Simulation summary

HSE06 predicts that Pd_Zn in wurtzite ZnO (No. 186) (charge 0, spin 1, about Cs symmetry, nucleus: Zn with 4 O at 1.97 to 1.98 Å, 3.2 Å from the atom with the most spin) has a quadrupole coupling constant of ⁶⁷Zn of 3.13 MHz, an EFG asymmetry (Vxx − Vyy)/Vzz of 0.61, a N↑ − N↓ in the atom's Voronoi cell of 0.002 electrons, a Ns↑ − Ns↓ in the atom's PAW sphere of -0.001 electrons, a p contribution to the site's PAW-sphere spin magnetisation of -0.001 electrons and an integrated d spin density inside the atomic PAW sphere of 0.002 electrons.